DFT results

crystal & space group & system & functional & atomic volume [Å3/atom] \\
\hline
tetragonal BaNi2As2 & I4/mmm, tetragonal & +1.5% biaxial strain parallel to (001) & PBEsol & 19.6 \\
V2SiN2S2 & P-6m2, hexagonal & -2.4% biaxial strain parallel to (0001) & PBE & 11.2 \\